Formula, Symmetry, System, Method, Remark, Result
a free-standing (100) film of 6 cation layers cut from polar orthorhombic (Pca21) ZrO2, -, "polar axis c, 1×2 cell, bare, doped with 2 Nd for Zr and 1 O vacancy per 51 Å² cell, dopants in the middle layers", r2SCAN+rVV10, not checked against measurements; the doped film is only metastable; the k-mesh can miss a band edge; 4f levels left out, surface ionization potential on the side where the vacuum level lies higher 7.57 eV; ionisation potential referenced to the lower of the two faces' vacuum levels 7.15 eV; electron affinity of the surface with the higher vacuum level 3.99 eV; electron affinity (EA) on the lower-vacuum-level side 3.57 eV; calculated band gap (counting any surface states) 3.6 eV
zincblende gallium(III) arsenide, F4̄3m, "V_As–Sn_Ga center, most stable configuration of each charge state", r²SCAN, -, "V_rel (q = 0) -7.9 Å3; minimum dE_f/dε over defect orientations for biaxial tensile strain in the (001) plane, charge state 0 -19 meV/%; max. slope of formation energy vs. (001) biaxial tensile strain across orientational variants of the defect, charge 0 161 meV/%; lowest slope of formation energy vs. tensile strain among defect orientations, uniaxial stress along [110], charge 0 -23 meV/%; strain derivative of the defect formation energy for uniaxial stress along [110] (tensile strain positive), charge state 0, maximum over defect orientations 123 meV/%"
amorphous SiOₓ with x = 1.5 (modelled as Si44O66), -, "one HF molecule, at one cell's bottleneck, in a ring of 7 Si and 7 O atoms, centred 2.33 Å from the nearest atom of the undisturbed glass, closest contact H to O 1.53 Å", r2SCAN on r2SCAN+rVV10 geometries, not checked against measurements; the glass is a bond-switching model, "energy barrier for permeation from the gas phase to the highest saddle point on the most favourable path through the glass 0.20 eV; bottleneck energy of the easiest diffusion path through the glass, relative to the most stable site 0.67 eV"
β-Ga2O3, C2/m, "Li on Ga's site next to a vacancy of O, charge +2, spin 1, on the Ga site with 4 O at a mean 1.84 Å and the O site with 3 Ga at a mean 1.91 Å, about Cs symmetry, nucleus: Ga with 6 O at 1.92 to 2.06 Å, 2.02 Å from the atom with the most spin, mean of 2 alike", PBEsol on HSE06 geometries, -, Voronoi atomic spin population ρ -0.005 electrons
CoSi₂ (cobalt disilicide), Fm3̄m, "randomly distributed substitutional Co on Si sites, 18% Si-site defects, equivalent to 12.1 in every 100 lattice sites, spins initialized ferromagnetically", GGA-PBEsol, -, Fermi-level DOS per atom 0.61 states/(eV atom)
clean Al(111) surface, -, "loss peak (mostly the umbrella of CH3 bonded to Si) in the infrared difference spectrum (after less before, reacting groups only, field normal to the surface, 20 cm-1 line width) of the step SiMe3* → SiMe2* + Me* (earlier: SiMe3(NMe2) dissociates at its bond to NMe2), supercell cross-section 1.1 nm²", r2SCAN+rVV10, not checked against measurements; the product may have lower forms, "IR band strength lost per cell, taken as that of one line with the same peak amplitude 3.3 km/mol"
HfN (hafnium mononitride), Fm3̄m, "vacancy-assisted Rh migration, N-site species + V_N pair, chemical-potential range cut off by elemental precipitation or spontaneous vacancies, stability against other compounds not imposed", RPBE on r2SCAN geometries, the same calculation in r2SCAN missed its lab check; diffusion in real samples may be far faster, Q with thermal equilibrium vacancies (Hf-rich limit) 2.96 eV; Q with thermal equilibrium vacancies (N-rich limit) 3.73 eV
bixbyite yttria, -, "point defect Cl_O, charge 0, spin 1/2, about C1 symmetry, nucleus: Y with 5 O at 2.18 to 2.44 Å and 1 Cl at 2.64 Å, with the most spin", HSE, "hardly checked against measurements for such a metal; the orbital term is left out, and may be large; the isotropic part lacks core polarization", ⁸⁹Y isotropic hyperfine coupling constant -88.3 MHz; axial component b of the ⁸⁹Y hyperfine tensor (where A∥ = a + 2b) -4.84 MHz
hydroxylated monoclinic HfO₂ (1̄11) facet with 2.3 terminal OH and 2.3 μ-OH groups per nm², -, "C atom (in C12H30N4W; bonded to 3 H and C; 2.4 Å above the adsorbate-free surface's top heavy atom; one of 3 alike) of reacted W(NtBu)2(NMe2)2 (turned into C12H31N4OW (with OH from the slab, on Hf and O)), areal coverage of 0.57 per square nanometer", r2SCAN on r2SCAN+rVV10 geometries, other products may be lower, "Bader atomic charge q(C) in the electronic ground state 0.03 e; Bader charge on C in the core-hole state, including the charge of the hole -1.07 e; extra electrons in the adsorbate's Bader volumes with the core hole relative to the ground state (overestimate of charge transfer) 0.15; max–min spread in initial-state C 1s chemical shifts among like atoms 0.08 eV"
Ru(0001)-(2×2) with 0.25 ML of O in hcp sites, -, "F atom (in F5W; bonded to W; F-W 1.87 Å) of the adsorbed product of the step WF6 → WF5* + F*, areal coverage of 0.99 per square nanometer", PBEsol ΔSCF on r2SCAN+rVV10 geometries, not checked against measurements; the product may have lower forms, "BE(F 1s) + Φ(adsorbate-free surface) − BE(F 1s, F bonded to W in WF₆ gas) -3.89 eV"
rutile titania, P4₂/mnm, "point defect Ru_Ti, charge 0, spin 1, about D2h symmetry, nucleus: Ru with 6 O at 1.94 to 2.00 Å, part of the defect and with the most spin", r2SCAN on HSE06 geometries, not checked against measurements, ¹⁰¹Ru NQCC (eQV_zz/h) 132 MHz
V_Ga near the interface of Al₂O₃ on Ga-terminated GaAs(001), -, "9.0 Å into the GaAs from interface 2, the lower cation-terminated (001) face of GaAs against Al2O3, at a site bonded to 4 As", HSE, one site in one model; shallow levels aren't counted; the defect moves or rebonds away from this site, "stable defect charge at EF − EV = 0, with EV that of GaAs 1 e; stable charge state at the CBM of GaAs -3 e"
Al–N bond cleavage in Al(OH)₂(H₂O)-NHAl(OH)₂(H₂O) (a cluster model of AlN) by H₂SO₄ in aqueous solution, -, "extra explicit H2O: 3, etchant: 1 mol/L, preassociated, pathway: metal binds incoming ligand first", B3LYP-D4/C-PCM, "this method missed its lab check; the metal has fewer neighbors than in many solids, so may react far more easily than its film; the metal may hold too few waters; ωB97M-V's barriers on metals are below measured ones; forms with a further bridge, which can be much lower, were left out", "Gibbs free energy rise ΔG (25 °C, between the two barrier-defining points of ωB97M-V) 65.4 kJ mol⁻¹"
amorphous InGaO_x (In/Ga = 1/2), -, "O atom (bonded to 1 In and 2 Ga; 2.44 Å from the defect) at interstitial H (charge -1; as a hydroxyl; nearest metals Ga at 2.3 Å, Ga at 2.5 Å, In at 2.5 Å, Ga at 2.9 Å and In at 3.0 Å)", LAK on r2SCAN geometries, "such values missed their lab check; a learned potential made the glass; metals trap two of the electrons, and in HSE06 such forms are almost never as stable as charge +1; includes a lasting rearrangement of the glass; the sign means little, as η is near 1", ¹⁷O quadrupolar coupling constant C_Q -2.96 MHz
amorphous SiO₂ surface with Si-CH₃ species at an areal density of 4.1 nm⁻², -, "C atom (in a molecule with no bond to the surface; bonded to H and 2 C; one of 5 alike) of intact adsorbed aniline, areal coverage of 0.69 per square nanometer", r2SCAN ΔSCF on r2SCAN+rVV10 geometries, "not checked against measurements; one small patch, and a learned potential made the glass", "C 1s binding energy shift referenced to the C bonded to H and 2 C in gas-phase C6H5NH2, average of 5 such atoms -1.20 eV; initial-state part of the C 1s shift (relative to C bonded to H and 2 C in gaseous aniline, a mean over 5 such atoms) -0.29 eV; final-state (screening) part of the C 1s shift (relative to C bonded to H and 2 C in gaseous aniline, a mean over 5 such atoms) -0.91 eV"
amorphous In-Ga-Zn-O (In:Ga:Zn = 10:1:1), -, "O atom (bonded to 2 In and 1 Ga at 1.91 to 2.25 Å), quenched structure 6, no defects", LAK on r2SCAN geometries, such values missed their lab check; a learned potential made the glass, ¹⁷O quadrupolar coupling constant C_Q 4.48 MHz
P on Si's site with added H near the interface of nitrided SiO2 on the polar faces of 4H-SiC, -, "3.3 Å deep on the 4H-SiC side of interface 1, nitrided SiO₂/Si-face 4H-SiC(0001)", HSE, one site in one model; shallow levels aren't counted; the passivant doesn't stay bonded at the defect; its depth differs with its charge, lowest-formation-energy charge state with the Fermi level at the valence band edge of 4H-SiC 2 e; most stable charge state when EF lies at the CBM of 4H-SiC 0.00 e
Ge vacancy near the SiO₂/Ge(001) interface, -, "3.4 Å into the Ge from interface 1, Ge coordination 4", HSE, one site in one model, "total spin magnetization in charge state +1 1 Bohr magnetons; smallest Ge-Ge interatomic distance across the vacant site (charge state +1) 3.04 Å; largest atomic Hirshfeld spin population, on Ge, charge state +1 0.37 Bohr magnetons"
wurtzite aluminum nitride, -, "Zr_Al–Ti_Al center, most stable configuration of each charge state", DD-r2SCAN, not checked against measurements, "relaxation volume ΔV_rel of the +1 charge state, Fermi energy at the valence band edge 12.7 Å3; relaxation volume in charge state +1 with the Fermi level at the conduction band minimum 19.7 Å3; change in formation energy per unit tensile biaxial strain in the (001) plane for charge state +1 with the Fermi level at the valence band maximum -305 meV/%; strain derivative of the defect formation energy for uniaxial stress along [100] (tensile strain positive), charge state +1, EF at the VBM, minimum over defect orientations -123 meV/%; maximum strain derivative of the defect formation energy over orientations, uniaxial tension along [100], charge state +1, Fermi level at the VBM -101 meV/%"
gaseous Ru(GeCl3)2(CO)4, -, "from the crystal with space group P21/c, Z = 2 per primitive cell", rev-vdW-DF2, -, total dipole moment 0.33 D; average length of the Ru–C bonds 1.959 Å; average length of the Ru–Ge bonds 2.522 Å
Al–N bond cleavage in AlCl₂(H₂O)-NH₂ (a cluster model of AlN) by HCl in aqueous solution, -, "extra explicit H2O: 3, etchant: 1 mol/L, preassociated, pathway: metal binds incoming ligand first", LC-ωPBE-D3(BJ)/SMD//B3LYP-D4, "this method missed its lab check; the change with temperature is unreliable; the metal has fewer neighbors than in many solids, so may react far more easily than its film; the metal may hold too few waters; ωB97M-V's barriers on metals are below measured ones", log10 of the pseudo-first-order Eyring rate constant per bond in s⁻¹ at 80 °C and 1 mol/L preassociated etchant 0.3
AlAs (F-43m) with 6.25% of the As atoms replaced by C (1.4×10²¹ cm⁻³), -, "periodically doped with neutral impurities, r2SCAN cell parameters from before doping, excluding SOC", LAK on r2SCAN geometries, not checked against measurements, Fermi level position below the valence band maximum of the undoped host at the same hole concentration with a jellium background 0.230 eV
Co at the Σ3 (112)[1-10] symmetric tilt grain boundary in fcc Cu, -, "substituting for Cu, 6.39 solute atoms per nm²", r2SCAN + Landauer transport, this method missed its lab check on pure metals' clean boundaries; the solute hardly binds there; the solute's site lies off the boundary plane; the functionals differ widely on the added resistance; what a magnetic solute adds depends strongly on the functional; may not be converged, specific resistance of the spin-up channel 0.227 fΩ m²; AR_↓ 0.720 fΩ m²
MgO (magnesia), Fm3̄m, "point defect Re_Mg, -1 charge state, excluding phonon scattering by free carriers", PBEsol (partly with r2SCAN force constants) + T-matrix and Boltzmann transport, the same calculation in r2SCAN missed its lab check on dopants that give free carriers; the defect's scattering is probably a little low, critical defect concentration for a 10% drop in κL at 300 K 1.1e+19 cm⁻³; critical defect concentration for a 50% drop in κL at 300 K 1.7e+20 cm⁻³
amorphous InGaZnO₄ quenched at 270 K/ps, -, "H atom (neighbours Zn at 1.68 Å (which has 3 O), In at 2.10 Å (5 O); nearest O at 2.57 and 2.72 Å; H at 1.61 Å) at two interstitial H from a split H2 (charge 0; as one H on metal and a hydroxyl; the metals nearest to either H are Zn at 1.7 Å, In at 2.1 Å, Zn at 2.5 Å, Zn at 2.5 Å and In at 2.7 Å)", LAK on r2SCAN geometries, "such values missed their lab check, which had only other elements; a learned potential made the glass", ²H C_Q 0.052 MHz; EFG tensor asymmetry 0.39
dissociation of adsorbed CH₂CO into adsorbed CH₂C and O on Ir(100), -, -, RPBE//rev-vdW-DF2, -, barrier height from the adsorbed reactant to the transition state 0.83 eV; saddle-point energy with respect to the gaseous reactant -0.52 eV
the reaction Al(N(CH3)2)3* → Al(N(CH3)2)2* + N(CH3)2* on Al/Sc-terminated Al3Sc(111) precovered with 3.4 N(CH3)2 per nm², -, 2.03 nm² cell, harmonic transition-state theory on rev-vdW-DF2, "this method missed its lab check on clean surfaces' barriers; the layer rearranges into a higher form than its reference, and a lower one may exist; may be too fast, as any rise to the separated fragments isn't counted", "log10(k1/s⁻¹), forward step, T = 200 °C 3.8; log10(k1/s⁻¹), forward step, T = 300 °C 4.8; log10(k1/s⁻¹), forward step, T = 400 °C 5.5"
wurtzite gallium(III) nitride, P6₃mc, "Li_Ga–Fe_Ga center, charge -1, spin 3, about Cs symmetry, nucleus: Ga with 4 N at 1.92 to 1.95 Å, 5.23 Å from the atom with the most spin", HSE, a state with opposed spins is lower; not HSE06's ground state; the isotropic part lacks core polarization, smallest-magnitude principal value of the ⁶⁹Ga hyperfine tensor -15.1 MHz; intermediate-magnitude principal value of the ⁶⁹Ga hyperfine tensor -16.4 MHz; largest-magnitude principal value of the ⁶⁹Ga hyperfine tensor -16.7 MHz
amorphous InGaO_x (In/Ga = 1/1), -, "O atom (bonded to 1 In and 2 Ga; 3.50 Å from the defect) at an O vacancy (charge 0; the missing O was bonded to 3 In and 1 Ga; nearest metals In at 1.7 Å, In at 2.0 Å, In at 2.4 Å, Ga at 2.4 Å and Ga at 3.4 Å)", LAK on r2SCAN geometries, such values missed their lab check; a learned potential made the glass, ¹⁷O quadrupolar coupling constant C_Q 4.65 MHz
amorphous Ta2O5 with 4.7 OH per nm², -, "surface O atom (bonded to H and 3 Ta; 2.5 Å below the adsorbate-free surface's top heavy atom) beside intact adsorbed pyridine, coverage 0.79 per nm²", r2SCAN ΔSCF on r2SCAN+rVV10 geometries, "its lab check passed, but had no case like this; one small patch, and a learned potential made the glass; the surface is metastable, as it has a lower form", BE(O 1s) relative to E_vac of the surface prior to adsorption (single-line experimental calibration) 536.91 eV; ΔBE(O 1s) vs. the substrate peak 1.67 eV; initial-state contribution to the substrate-referenced oxygen 1s binding-energy shift 0.79 eV; O 1s final-state shift vs. the substrate line 0.88 eV
(100) surface of LiF, -, "ligand transfer F* + SiCl3(CH3) → Cl* + SiFCl2(CH3), which hands Cl to a top Li atom (originally bonded to 5 F), 1.18 nm^2 surface supercell", RPBE//r2SCAN+rVV10, not checked against measurements; the product has a lower form, ΔE (separated reactants → separated products) 1.07 eV; E_des of the gaseous product -0.02 eV
Y/Nb co-doped tetragonal HfO₂ (P42/nmc) with 6.25% Y and 6.25% Nb on the cation sites, -, "epitaxially strained to the (001) plane of the polar phase at 0% biaxial strain, in its own lowest-energy orientation, single Hf₂₈Y₂Nb₂O₆₄ SQS", HSE06 on r2SCAN+rVV10 geometries, not checked against measurements, "top of the occupied states relative to that of the polar orthorhombic Pca2_1 film, anion-aligned -0.12 eV; E_CBM − E_CBM(polar Pca21 film), aligned at the anions 0.12 eV"